We ran r2SCAN+rVV10 on La2SbSe5 in Pbam, orthorhombic and found that its lightness in the CIE L*a*b* color space is 69, its CIELAB a* is -3, its CIELAB yellow-blue coordinate b* is 4 and its C* (CIELAB color) is 5.

When TiTaMn2 in P4/mmm is calculated with r²SCAN, the lightness in the CIE L*a*b* color space is 79, the CIELAB a* is -1, the CIELAB yellow-blue coordinate b* is -3 and the C* (CIELAB color) is 3.

We ran r²SCAN on GaMn3Ti2 in P63/mmc, hexagonal and found that its lightness in the CIE L*a*b* color space is 79, its CIELAB a* is 0.00, its CIELAB yellow-blue coordinate b* is 3 and its C* (CIELAB color) is 3.

When RuNiScSi2 in I-4m2, tetragonal is calculated with r²SCAN, the lightness in the CIE L*a*b* color space is 75, the CIELAB a* is 10, the CIELAB yellow-blue coordinate b* is 5 and the C* (CIELAB color) is 12.

We ran r²SCAN on SrPdGa in P21/c and found that its lightness in the CIE L*a*b* color space is 80, its CIELAB a* is 3, its CIELAB yellow-blue coordinate b* is 6 and its C* (CIELAB color) is 7.

When AlGaRh in I4mm, tetragonal is calculated with r²SCAN, the lightness in the CIE L*a*b* color space is 71, the CIELAB a* is 1, the CIELAB yellow-blue coordinate b* is -2 and the C* (CIELAB color) is 2.

We ran r²SCAN on InNi4Nb in Cmcm, orthorhombic and found that its lightness in the CIE L*a*b* color space is 83, its CIELAB a* is 0.00, its CIELAB yellow-blue coordinate b* is 0.00 and its C* (CIELAB color) is 1.

When InCaSb in Cmcm, orthorhombic is calculated with r2SCAN+rVV10, the lightness in the CIE L*a*b* color space is 73, the CIELAB a* is -3, the CIELAB yellow-blue coordinate b* is -6 and the C* (CIELAB color) is 7.

We ran r²SCAN on RuMg23Y6 in Fm-3m, cubic and found that its lightness in the CIE L*a*b* color space is 87, its CIELAB a* is -1, its CIELAB yellow-blue coordinate b* is 1 and its C* (CIELAB color) is 1.

When Bi3La10Te3 in P-62m, hexagonal is calculated with r2SCAN+rVV10, the lightness in the CIE L*a*b* color space is 63, the CIELAB a* is 10, the CIELAB yellow-blue coordinate b* is -3 and the C* (CIELAB color) is 11.

When In5Pd6Sc in Cmmm, orthorhombic is calculated with r²SCAN, the lightness in the CIE L*a*b* color space is 77, the CIELAB a* is 0.00, the CIELAB yellow-blue coordinate b* is 3 and the C* (CIELAB color) is 3.

We ran r²SCAN on Ni5CeB2 in Immm, orthorhombic and found that its lightness in the CIE L*a*b* color space is 84, its CIELAB a* is 1, its CIELAB yellow-blue coordinate b* is 3 and its C* (CIELAB color) is 3.

We ran r²SCAN on Ir6RuV in P4/mmm, tetragonal and found that its lightness in the CIE L*a*b* color space is 87, its CIELAB a* is 0.00, its CIELAB yellow-blue coordinate b* is -1 and its C* (CIELAB color) is 1.

We ran r²SCAN on BaYB12 in P4/mmm and found that its lightness in the CIE L*a*b* color space is 53, its CIELAB a* is -6, its CIELAB yellow-blue coordinate b* is -12 and its C* (CIELAB color) is 13.

When PtRu3Y2 in R-3m, rhombohedral is calculated with r²SCAN, the lightness in the CIE L*a*b* color space is 86, the CIELAB a* is -2, the CIELAB yellow-blue coordinate b* is 5 and the C* (CIELAB color) is 6.

We ran r²SCAN on GaCuIrNi in Pmmm, orthorhombic and found that its lightness in the CIE L*a*b* color space is 80, its CIELAB a* is 0.00, its CIELAB yellow-blue coordinate b* is 1 and its C* (CIELAB color) is 2.

When Sn2CoY in Immm, orthorhombic is calculated with r²SCAN, the lightness in the CIE L*a*b* color space is 74, the CIELAB a* is 0.00, the CIELAB yellow-blue coordinate b* is 1 and the C* (CIELAB color) is 1.

When GaCoMg2Sr in P4/mmm, tetragonal is calculated with r²SCAN, the lightness in the CIE L*a*b* color space is 74, the CIELAB a* is 6, the CIELAB yellow-blue coordinate b* is -3 and the C* (CIELAB color) is 7.

When Ir in P63/mmc, hexagonal is calculated with r²SCAN, the lightness in the CIE L*a*b* color space is 89, the CIELAB a* is 3, the CIELAB yellow-blue coordinate b* is 2 and the C* (CIELAB color) is 4.

When La3Pt3Ga8 in C2/m is calculated with r²SCAN, the lightness in the CIE L*a*b* color space is 81, the CIELAB a* is 1, the CIELAB yellow-blue coordinate b* is 2 and the C* (CIELAB color) is 2.

When AlPt2ScSr in I-4m2, tetragonal is calculated with r²SCAN, the lightness in the CIE L*a*b* color space is 72, the CIELAB a* is -1, the CIELAB yellow-blue coordinate b* is 5 and the C* (CIELAB color) is 5.

When MnNbHf2 in P4/mmm, tetragonal is calculated with r²SCAN, the lightness in the CIE L*a*b* color space is 77, the CIELAB a* is 5, the CIELAB yellow-blue coordinate b* is 7 and the C* (CIELAB color) is 8.

We ran r²SCAN on Cu2ScYGe2 in P-3m1, trigonal and found that its lightness in the CIE L*a*b* color space is 75, its CIELAB a* is 2, its CIELAB yellow-blue coordinate b* is 10 and its C* (CIELAB color) is 11.

We ran r²SCAN on PdGd in Cmcm, orthorhombic and found that its lightness in the CIE L*a*b* color space is 76, its CIELAB a* is -1, its CIELAB yellow-blue coordinate b* is 8 and its C* (CIELAB color) is 9.